Simulation summary

We ran SG4 on ordered Ga₀.₇₅Al₀.₂₅P₀.₇₅Sb₀.₂₅ (R3m) and found that its theoretical band gap is 0.4 eV.
We ran GW (G0W0@HSE06) on Na2LiSe3 (Cm) and found that its theoretical band gap is 2.9 eV.
We ran HISS on Ti2Rh2Co3Ni (Fmmm) (+2.4% uniaxial strain along [001]) and found that its theoretical band gap is 0.0 eV.
When Na2PH (I4mm) is calculated with DFT (LDA), the theoretical band gap is 1.3 eV.
We ran LDA (VWN) on Nb₂V (Cmmm) and found that its theoretical band gap is 0.0 eV.
When CaSc2AlO (P4/mmm) is calculated with LAK, the theoretical band gap is 0.0 eV.
When CuBi2F8 (C2/m) is calculated with hybrid DFT (HSE06), the theoretical band gap is 4.1 eV.
We ran hybrid DFT (HSE06) on NiAl2 (P21/m) and found that its theoretical band gap is 0.0 eV.